Computed values

- CsAl(NH2)4 [P4/n, tetragonal], (001) facet, 4 H termination above Cs, from the bulk band edges: r2SCAN+rVV10 electron affinity (EA) 0.33 eV
- BiSiSe3 [R-3], (0001) surface, ending in 3 Se over Si, from the bulk band edges: r2SCAN+rVV10 electron affinity (EA) 4.36 eV
- AgCd2AlO4 [I-42m, tetragonal], (001) facet, half a plane of Cd termination above 2 O, from the bulk band edges: HSE electron affinity (EA) 4.34 eV
- LaP5 [P2_1/m, monoclinic], (001) facet, La termination above P, from the bulk band edges: HSE electron affinity (EA) 3.10 eV